Calculated properties

1. Ca11Pt4In9 (Cmmm): r2SCAN, harmonic lowest optical phonon at Γ (negative if imaginary) by r2SCAN -16 cm⁻¹, highest phonon at Γ without the LO shift by r2SCAN 223 cm⁻¹, lowest phonon among the waves that double the cell (negative if imaginary) by r2SCAN -31 cm⁻¹, most imaginary phonon (negative, or 0 if there is none) by r2SCAN -31 cm⁻¹, top of the phonon spectrum by r2SCAN 223 cm⁻¹
2. Ag₂CdSnTe₄ (I4̄): r2SCAN+rVV10, harmonic lowest optical phonon at Γ (negative if imaginary) by r2SCAN 23 cm⁻¹, highest phonon at Γ without the LO shift by r2SCAN 180 cm⁻¹, lowest phonon among the waves that double the cell (negative if imaginary) by r2SCAN 22 cm⁻¹, most imaginary phonon (negative, or 0 if there is none) by r2SCAN 0 cm⁻¹, top of the phonon spectrum by r2SCAN 187 cm⁻¹, mean phonon frequency by r2SCAN 101 cm⁻¹
3. AgBHg₂S₄ (I4̄2m): r2SCAN, harmonic lowest optical phonon at Γ (negative if imaginary) by r2SCAN 8 cm⁻¹, highest phonon at Γ without the LO shift by r2SCAN 589 cm⁻¹, lowest phonon among the waves that double the cell (negative if imaginary) by r2SCAN 17 cm⁻¹, most imaginary phonon (negative, or 0 if there is none) by r2SCAN 0 cm⁻¹, top of the phonon spectrum by r2SCAN 624 cm⁻¹, mean phonon frequency by r2SCAN 223 cm⁻¹
4. Al₁₅O₄₈PdY₁₆ (P1̄): harmonic phonons (r2SCAN, with PBEsol+U's Born charges) lowest optical phonon at Γ (negative if imaginary) by r2SCAN 97 cm⁻¹, highest phonon at Γ without the LO shift by r2SCAN 755 cm⁻¹, lowest phonon among the waves that double the cell (negative if imaginary) by r2SCAN 79 cm⁻¹, most imaginary phonon (negative, or 0 if there is none) by r2SCAN 0 cm⁻¹, top of the phonon spectrum by r2SCAN 755 cm⁻¹, mean phonon frequency by r2SCAN 398 cm⁻¹
5. BiPd₂ (I4/mmm): r2SCAN, harmonic lowest optical phonon at Γ (negative if imaginary) by r2SCAN 78 cm⁻¹, highest phonon at Γ without the LO shift by r2SCAN 151 cm⁻¹, lowest phonon among the waves that double the cell (negative if imaginary) by r2SCAN -13 cm⁻¹, most imaginary phonon (negative, or 0 if there is none) by r2SCAN -18 cm⁻¹, top of the phonon spectrum by r2SCAN 161 cm⁻¹
6. Ag₂InTe₃ (Cc): r2SCAN, harmonic lowest optical phonon at Γ (negative if imaginary) by r2SCAN 28 cm⁻¹, highest phonon at Γ without the LO shift by r2SCAN 168 cm⁻¹, lowest phonon among the waves that double the cell (negative if imaginary) by r2SCAN 21 cm⁻¹, most imaginary phonon (negative, or 0 if there is none) by r2SCAN 0 cm⁻¹, top of the phonon spectrum by r2SCAN 169 cm⁻¹, mean phonon frequency by r2SCAN 98 cm⁻¹
7. Ca2AlF7 (Pnma): r2SCAN, harmonic lowest optical phonon at Γ (negative if imaginary) by r2SCAN 65 cm⁻¹, highest phonon at Γ without the LO shift by r2SCAN 681 cm⁻¹, lowest phonon among the waves that double the cell (negative if imaginary) by r2SCAN 43 cm⁻¹, top of the phonon spectrum by r2SCAN 705 cm⁻¹
8. PbZrO3 (I4/m): r2SCAN+rVV10, harmonic lowest optical phonon at Γ (negative if imaginary) by r2SCAN -39 cm⁻¹, highest phonon at Γ without the LO shift by r2SCAN 770 cm⁻¹, lowest phonon among the waves that double the cell (negative if imaginary) by r2SCAN -27 cm⁻¹, most imaginary phonon (negative, or 0 if there is none) by r2SCAN -39 cm⁻¹, top of the phonon spectrum by r2SCAN 786 cm⁻¹